{"compound": "ZrRh2", "space_group": "Pnma", "method": "r²SCAN", "net magnetic moment [μB per atom]": 0.00}